DFT-r2SCAN predicts that P_Se–V_Se in 2H-tungsten diselenide has an E_bind for P_Se (q = 0) + V_Se (q = 0) ⇌ (P_Se–V_Se) (q = 0) (isolated defects minus complex) of 0.06 eV and an E_bind for P_Se (q = -1) + V_Se (q = 0) ⇌ (P_Se–V_Se) (q = -1) (isolated defects minus complex) of 0.02 eV. r2SCAN with HSE06 band edges gives the point defect Ge_P in Ba3 P6 Si4 (space group No. 11) (site 2e at 0.1 0.25 0.41, in the growth that favours it most) a defect formation energy at mid-gap of 0.96 eV. r2SCAN with HSE06 band edges predicts that the point defect As_Sb in orthorhombic zinc monoantimonide (remark: further charges may be stable) has a transition level ε(2-/0) measured from the VBM of 0.60 eV and a transition level ε(2-/0) measured down from the CBM of 0.02 eV. r2SCAN+rVV10 predicts that the (100) surface of GeSeS (space group P21/c) (ending in SeS over Ge) has a cleavage energy of 16.8 meV/Å² and a tensile surface stress τ averaged over in-plane directions of 0.0 N/m. DFT-HSE06 gives Ga_Al–Zn_Al in α-alumina (space group No. 167) a transition level ε(0/1+) measured from the VBM of 0.60 eV, a donor ionization energy (0/1+) of 7.51 eV, an acceptor ionization energy (1-/0) of 1.02 eV and a transition level ε(1-/0) measured down from the CBM of 7.09 eV. r2SCAN+rVV10 gives the (010) surface of tetraindium triselenide (space group No. 58) (outermost layer InSe, subsurface In and Se, from the bulk band edges) an electron affinity of 4.4 eV. DFT-r2SCAN gives the (100) surface of LuCu5 (space group F-43m) (ending in half a plane of Cu over 2 Cu) a displacement of surface copper atoms away from the middle of the slab of -0.46 angstrom. r2SCAN+rVV10 gives Pd5SbSe2 (space group I4/mmm) an exfoliation energy normalised by in-plane area of 33.0 meV/Å², an exfoliation energy of 68 meV atom⁻¹, a monolayer density of states at the Fermi level of 0.51 per eV per atom, a monolayer work function of 4.97 eV and a layer thickness d (between outermost atomic centres) of 6.76 angstrom. DFT-r2SCAN gives the (111) surface of Sb1 Si1 V6 (space group No. 200) (outermost layer half a plane of Si, subsurface 3 V) an electron work function of 4.0 eV. DFT-r2SCAN gives the (001) surface of B2 Ba2 Cl1 O6 Yb1 (space group No. 11) (outermost layer Ba, subsurface Cl) a displacement of surface barium atoms away from the middle of the slab of -0.16 angstrom. DFT-r2SCAN gives the (011̄2) surface of C4 Mo1 Ti3 (space group No. 166) (outermost layer half a plane of C, subsurface half a plane of Ti, half a plane of C and TiMo) an electron work function of 4.8 eV. r2SCAN+rVV10 gives a random solid solution of Ti₀.₃₈₁Pt₀.₆₁₉Se₂ (space group No. 164) a V/N of 22 Å³/atom. r2SCAN+rVV10 predicts that Cl8 Cs1 H2 Ta1 (space group No. 2) has a formation enthalpy of -1.5 eV per atom. r2SCAN+rVV10 predicts that the (101) surface of Ga4 Ge1 Sb2 Te1 (space group No. 121) (outermost layer half a plane of Te, subsurface Ga) has a specific surface energy of 0.8 J/m^2. DFT-HSE06 predicts that F on O's site in Na2Ca3Si6O16 (space group P-1) (site 2i at 0.12 0.74 0.86) has a transition level ε(1-/1+) measured from the VBM of 4.32 eV and a transition level ε(1-/1+) measured down from the CBM of 1.76 eV. r2SCAN with HSE06 band edges predicts that Mg vacancy in MgGeN2 (space group Cm) (site 2a at 0.25 0 0.75) (remark: further charges may be stable) has a number of singly occupied orbitals in the +2 charge state of 0.00, a number of singly occupied orbitals in the 0 charge state of 2, a number of singly occupied orbitals in the -1 charge state of 1 and a number of singly occupied orbitals in the -2 charge state of 0.00. r2SCAN+rVV10 with HSE06 band edges predicts that B on Ge's site in Ga2GeTe (space group I-42d) (in the growth that favours it most) has a ΔEf(q = 0) with the Fermi energy at the VBM of 1.26 eV and a ΔEf(q = -1) with the Fermi energy at the VBM of 1.28 eV. DFT-r2SCAN predicts that the (201̄) surface of Ca4 Pd4 Si3 (space group No. 15) (outermost layer Ca, subsurface Ca and Pd) has a displacement of surface calcium atoms away from the middle of the slab of -0.12 angstrom. r2SCAN with HSE06 band edges predicts that the point defect Si_B in dolomite-type MgSn(BO₃)₂ has a number of singly occupied orbitals in the +1 charge state of 0.00, a number of singly occupied orbitals in the 0 charge state of 1 and a number of singly occupied orbitals in the -1 charge state of 0.00. r2SCAN+rVV10 with HSE06 band edges predicts that the point defect V_Se in Ba1 Ga2 Se4 (space group No. 66) (site 8l at 0.24 0.91 0) has a number of singly occupied orbitals in the +2 charge state of 0.00, a number of singly occupied orbitals in the +1 charge state of 1, a number of singly occupied orbitals in the 0 charge state of 0.00, a number of singly occupied orbitals in the -1 charge state of 1 and a number of singly occupied orbitals in the -2 charge state of 0.00. DFT-r2SCAN gives the (11-21) surface of YRh3B2 (space group P6/mmm) (ending in YRh2B2 over Rh) an electron work function of 4.2 eV. DFT-HSE06 gives the (311̄) surface of Ca2 O8 Zr3 (space group No. 12) (outermost layer O, subsurface O and ZrO, from the bulk band edges) an electron affinity of 2.1 eV. r2SCAN with HSE06 band edges gives the point defect Ce_Zr in ordered Hf₀.₅Zr₀.₅O₂ (space group No. 4) a no-phonon line energy for hole trapping by the defect in charge state -1 of 3.66 eV, a reorganization energy for hole capture by the q = -1 defect of 0.86 eV, an average phonon energy ⟨ħω⟩ for hole trapping at a defect of charge -1 of 72 meV, a lower limit of the Huang-Rhys parameter for hole capture at q = -1 of 12.0, a crossing-point barrier for nonradiative multiphonon hole capture by the center in charge state -1 of 2.27 eV and an emission peak energy for radiative hole capture in charge state -1 of 2.80 eV. r2SCAN with HSE06 band edges gives Li on Mg's site in Ba2Mg(BO3)2 (space group R-3m) (remark: further charges may be stable) a 300 K emission peak width (FWHM) for capture of a CBM electron by the 0 charge state of 0.76 eV. DFT-HSE06 predicts that Nb_Zr–V_O in monoclinic zirconia (space group No. 14) has an acceptor ionization energy (1-/0) of 4.53 eV, a transition level ε(1-/0) measured down from the CBM of 0.68 eV, a transition level ε(2-/1-) measured from the VBM of 5.14 eV, a transition level ε(2-/1-) measured down from the CBM of 0.07 eV, a transition level ε(3-/2-) measured from the VBM of 5.19 eV and a transition level ε(3-/2-) measured down from the CBM of 0.01 eV. DFT-r2SCAN predicts that the (001) surface of Fe1 Ga1 Mn1 (space group No. 107) (outermost layer Mn, subsurface Fe) has an electron work function of 3.5 eV. r2SCAN with HSE06 band edges gives the point defect N_O in As2 O6 Pb1 (space group No. 162) a 300 K emission peak width (FWHM) for capture of a CBM electron by the 0 charge state of 0.69 eV. DFT-r2SCAN predicts that the (112̄0) surface of 15R-silicon carbide (outermost layer SiC, subsurface SiC) has a displacement of surface carbon atoms away from the middle of the slab of -0.02 angstrom and a displacement of surface silicon atoms away from the middle of the slab of -0.23 angstrom. DFT-HSE06 predicts that the (110) surface of ordered AgAlTe₁.₅Se₀.₅ (space group No. 5) (outermost layer Te, subsurface Al, Te and Al, from the bulk band edges) has an electron affinity of 3.8 eV. DFT-r2SCAN gives the (001) surface of Mg5AgIn4 (space group P4/mmm) (ending in In over Mg, In, Mg and Ag) an electron work function of 4.3 eV. DFT-r2SCAN gives Nᵢ migration in zircon-type ZrSiO₄ (q = -3) a migration barrier in all three dimensions of 1.59 eV. r2SCAN with HSE06 band edges predicts that Al2 Ga1 N3 (space group No. 8) has a p-type limit of EF − EV of 0.45 eV and an n-type pinning energy below the conduction band minimum of -0.15 eV.